Calculated properties

[binary-encounter-Bethe (BEB) theory on G0W0 levels//ωB97X-D3(BJ)] gaseous SiH2(NEt2), name: (diethylamido)dihydridosilicon (remark: not checked against measurements): Maxwellian-averaged ionization rate coefficient at an electron temperature of 2 eV = 7.7e-16 m³/s, Maxwellian-averaged ionization rate coefficient at an electron temperature of 3 eV = 4.8e-15 m³/s, Maxwellian-averaged ionization rate coefficient at an electron temperature of 5 eV = 2.8e-14 m³/s, Maxwellian-averaged ionization rate coefficient at an electron temperature of 10 eV = 1.4e-13 m³/s
[r2SCAN meta-GGA] amorphous oxide with a metal composition of In:Ga:Zn = 1:3:6, O atom (bonded to 2 Ga and 1 Zn; to 1 Ga and 2 Zn without the defect; 2.37 Å from the defect) at an O vacancy (charge +2; the missing O was bonded to 1 Ga and 3 Zn; nearest metals Zn at 1.7 Å, Ga at 2.3 Å, Ga at 2.6 Å, Zn at 2.8 Å and Zn at 2.8 Å) (remark: such values missed their lab check; a learned potential made the glass; includes a lasting rearrangement of the glass): nuclear quadrupole coupling constant C_Q of ¹⁷O = 4.98 MHz, EFG asymmetry parameter η = 0.44
[HSE06 hybrid DFT] monoclinic HfO2 [P21/c], Ca_Hf-N_O complex, charge -2, spin 1/2, on the O site with 4 Hf at a mean 2.20 Å, about C1 symmetry, nucleus: O with 4 Hf at 2.11 to 2.30 Å, 2.6 Å from the atom with the most spin (remark: the sign means little, as η is near 1): electric quadrupole interaction constant eQV_zz/h of O-17 = -0.76 MHz, EFG asymmetry parameter η = 0.94
[LAK on r2SCAN geometries] amorphous In-Zn-O with In:Zn = 1:2, Zn atom (bonded to 4 O at 1.93 to 2.03 Å), no defects, quench #6 (remark: such values missed their lab check; a learned potential made the glass): nuclear quadrupole coupling constant C_Q of ⁶⁷Zn = 17.7 MHz
[LAK on r2SCAN geometries] amorphous In-Ga-O with In:Ga = 2:1, In atom (bonded to 6 O; 3.89 Å from the defect) at an O vacancy holding one H (charge +1; as H on metal; the missing O was bonded to 2 In and 2 Ga; nearest metals Ga at 2.0 Å, In at 2.0 Å, In at 2.2 Å, Ga at 2.5 Å and Ga at 3.7 Å) (remark: such values missed their lab check, which had only other elements; a learned potential made the glass): quadrupole coupling constant C_Q of ¹¹⁵In = -151 MHz
[HSE06 hybrid DFT] B-Nb2O5, point defect Re_Nb: zero-phonon line for hole capture in charge state +1 = 2.61 eV, lattice relaxation energy for hole capture by the +1 charge state = 1.11 eV, average phonon energy ⟨ħω⟩ for hole trapping at a defect of charge +1 = 85 meV, Huang–Rhys factor (lower bound) for hole capture in the +1 charge state = 13.1, classical barrier ΔE_b for non-radiative hole capture in the +1 charge state = 0.51 eV, PL peak position for radiative hole capture by the +1 charge state = 1.50 eV
[LC-ωPBE-D3(BJ)/SMD//B3LYP-D4] aqueous cleavage of the Sn-O bond of Sn(CH3)(OH)2-OSn(OH)2CH3 (a cluster model of a tin-oxo resist) by F⁻, 3 additional explicit water molecules, 1 M etchant, pathway in which the metal first binds the incoming group (remark: this method missed its lab check; includes the metal's uptake of water; the metal may hold too few waters; forms with a further bridge, which can be much lower, were left out): free energy of the pre-reaction complex with respect to the isolated reactants at 25 °C = 1.1 kJ/mol, Gibbs energy at 25 °C of the second transition state, where the tin–oxygen bond breaks, referenced to infinitely separated reactants = 4.5 kJ/mol, ΔG(separated reactants → product complex) at 25 °C = -8.7 kJ/mol
[ωB97M-V/SMD//B3LYP-D4] fourth transition state in the aqueous cleavage of the Si-N bond of Si(OSiH3)(NH2)2-NHSiH3 (a cluster model of silicon oxynitride) by HF with HCl, 3 further explicit waters, etchant at 1 mol/L, its parts already together, associative path; at this point: Si-N breaks: Si–N(leaving group) Wiberg bond index = 0.07, IAO partial charge of the central Si = 1.88 e, partial charge on the leaving nitrogen from intrinsic atomic orbital analysis = -1.01 e
[r2SCAN+rVV10] monolayer H-terminated Si(110) (one H per top Si atom) after uptake of a further 9.6 H atoms per nm², removal of one surface atom as SiH4(g), cell area 1.25 nm² (remark: not checked against measurements; a rebuilt layer, which a real surface needn't reach; an upper bound): removal energy at the easiest site found, with any ligands taken from the surface = 1.29 eV
[PBEsol on rescaled r2SCAN geometries] Nb3Al [Pm-3n], free-standing (100) slab, 0.98 nm thick,, 7-atomic-layer slab, Al/Nb termination on both surfaces, T = 300 K, transport along the higher-conductivity in-plane <100> direction (remark: not checked against measurements; functionals differ widely on its moments): ballistic conductance per unit width = 6.34 G₀/nm, ballistic conductance normalised to cross-sectional area = 0.508 ×10¹⁵ S/m², ballistic conductance per unit area normalised by its bulk value = 0.525, bulk-normalized conductivity (CRTA, same τ as bulk) = 0.353
[harmonic transition-state theory on RPBE//rev-vdW-DF2] reaction Al(CH3)3* → Al(CH3)2* + CH3* on Al/Sc-terminated Al3Sc(111) precovered with 2.5 acac per nm², 2.03 nm² cell, acac: acetylacetonate (remark: the layer rearranges into a higher form than its reference, and a lower one may exist; the reactant is unbound in this method, so this means little): log10(k_1/s⁻¹), forward step, T = 200 °C = 5.4, log10(k_1/s⁻¹), forward step, T = 300 °C = 6.7, log10(k_1/s⁻¹), forward step, T = 400 °C = 7.5
[r2SCAN meta-GGA] amorphous Ga-Zn-O with Ga:Zn = 1:1, O atom (bonded to 2 Ga and 1 Zn; 3.16 Å from the defect) at interstitial H (charge -1; as a hydroxyl; nearest metals Zn at 2.4 Å, Zn at 2.5 Å, Ga at 2.6 Å, Ga at 2.8 Å and Zn at 3.0 Å) (remark: not checked against measurements; a learned potential made the glass; metals trap two of the electrons; includes a lasting rearrangement of the glass; without the cell's charged background, about 0.2 eV higher per unit of positive charge; with the core hole its sign may differ): O 1s XPS binding energy shift (initial-state approximation) referenced to the mean of all O sites in the defect-free film = -0.26 eV, initial-state O 1s core-level shift (CLS) from the same atom's binding energy in the pristine structure = 0.01 eV
[DD-PBE0 on HSE06 geometries] wurtzite GaN [P63mc], As_N-Cd_Ga complex, charge 0, spin 1/2, about Cs symmetry, nucleus: Ga with 3 N at 1.92 to 1.94 Å and 1 As at 2.27 Å, 2.27 Å from the atom with the most spin, mean of 2 alike: e²qQ/h for ⁶⁹Ga = 13.4 MHz, Voronoi spin population of the atom = 0.010 electrons
[r2SCAN+rVV10//rev-vdW-DF2] reaction Ni(iPr-amd)2* → Ni(CH3CH(CH2)NC(CH3)NCH(CH3)CH3)(iPr-amd)* + H* on Ni/Si-terminated NiSi(010) (axes b < a < c), iPr-amd: N,N'-diisopropylacetamidinate (remark: this method puts whole depositions too far uphill; the surface itself rearranges): reaction energy relative to isolated adsorbed species, without coadsorbate interactions = -1.76 eV
[ωB97X-D3(BJ)] SnH2Cl2 + AlH3 → SnH3Cl + AlH2Cl TS (ligand exchange, gas phase), singlet reaction channel: Al-Cl distance (forming bond) = 2.23 Å, MBO of the forming Al–Cl bond = 0.75
[harmonic transition-state theory on r2SCAN+rVV10//rev-vdW-DF2] reaction Ru(cymene)(chd)* → Ru(cyclo[C(CH(CH3)2)CHCHC(CH2)CHCH])(chd)* + H* on Ru(0001) precovered with 7.5 O per nm², 1.59 nm² cell, chd: 1,3-cyclohexadiene, cymene: p-cymene (remark: the same calculation in rev-vdW-DF2 missed its lab check on clean surfaces' barriers; includes a transfer of charge that depends on the cell, and is probably overstated; may be too fast, as any rise to the separated fragments isn't counted): log10(k_1/s⁻¹), forward step, T = 200 °C = 8.0, log10(k_1/s⁻¹), forward step, T = 300 °C = 8.8, log10(k_1/s⁻¹), forward step, T = 400 °C = 9.3
[rev-vdW-DF2] diamond(111), with one H on each top C atom, ordered monolayer of the alkene C14H28 (C-H* + R-CH=CH2 → C-CH2CH2R*, R = dodecyl), 4.56 molecules per nm², 1 per cell (remark: this kind of calculation missed its lab check): height of the monolayer's topmost atom above that of the uncoated surface, excluding hydrogen atoms = 14.9 Å
[r2SCAN on HSE06 geometries] 3C-SiC, point defect Cu_Si, 3C polytype, charge -2, spin 1/2, about C1 symmetry, nucleus: Cu with 4 C at 2.01 to 2.04 Å, part of the defect and with the most spin: Voronoi spin population of the atom = 0.379 electrons
[DD-RSH-CAM] rhombohedral Bi2Se3 [R-3m], point defect N_Se, 6c Wyckoff site, 3 Bi neighbors, mean distance 2.85 Å (remark: this method missed its lab check): q_max (stable charge states) = 0.00 e, minimum stable charge state = -1 e
[r2SCAN meta-GGA] NbB2 [P6/mmm], vacancy-assisted vanadium migration, substitutional on the Nb site, paired with V_Nb (remark: this method missed its lab check; the ideal crystal is unstable in this method): diffusion activation energy at constant vacancy concentration = 5.58 eV
[rev-vdW-DF2] reaction Cu(dmap)2* → Cu(dmap)* + dmap* on Al-terminated θ-CuAl2(001) precovered with 2.7 C2H5 per nm², 1.83 nm² cell, dmap: 1-dimethylamino-2-propoxide (remark: this method missed its lab check on clean surfaces' barriers; the saddle has no imaginary mode on a rigid slab; the surface itself rearranges; the clean surface's value is doubtful): ΔE_TS relative to the clean surface (gas-phase reference for both) = -0.05 eV
[ωB97M-V//ωB97X-D3(BJ)] gaseous PtHMe(cod), name: (1,5-cyclooctadiene)hydrido(methyl)platinum (remark: the ion is at best metastable): C 2p character of the added electron's orbital in the geometry-optimised anion = 59 %, Pt 5d character of the added electron's orbital in the geometry-optimised anion = 15 %, H 1s character of the added electron's orbital in the geometry-optimised anion = 9 %, proportion of the added electron's orbital lying outside the occupied shells of the free atoms at the optimized anion geometry = 14 %, rms radius of the added electron's orbital at the anion equilibrium geometry = 2.4 Å
[ωB97M-V//ωB97X-D3(BJ)] gaseous Ni(EtCp)Cl: ground-state multiplicity = 3
[r2SCAN meta-GGA] amorphous Ga-Zn-O with Ga:Zn = 2:1, O atom (neighbours Ga at 1.87 Å (which has 4 O), Ga at 1.88 Å (5 O), Zn at 1.96 Å (3 O)), no defects, quench #4 (remark: not checked against measurements; a learned potential made the glass): O 1s XPS binding energy shift (initial-state approximation) referenced to the mean of all O sites in the defect-free film = 0.22 eV